Computed values

When the (001) surface of KSmF4 [Pnma] (15.3 Å film) is calculated with DFT-HSE06, the total magnetic moment per atom is 0.83 μ_B/atom.
We ran optB86b-vdW on La2Pt4AlGe3 [P-4m2] and found that its electronic density of states near the Fermi level (within about 0.4 eV) is 0.568 states/eV per atom.
Experimentally, PtS2 (P-3m1) has a band gap of 0.95 eV (layer-type structure). We ran HSE06+D3(BJ) on 1T-PtS2 [P-3m1] (remark: doubtful: it relaxed to a cell whose proportions differ from the given one's by over 8%) and found that its calculated largest E_g near the Fermi energy is 0.620 eV and its calculated ε(lowest unoccupied) − ε(highest occupied) is 0.620 eV.
When P_Se (site 3 of 6) in Hf2Se3 [Cc] (1 of 24 replaced) is calculated with optB88-vdW, the electronic density of states near the Fermi level (within about 0.4 eV) is 0.456 states/eV per atom.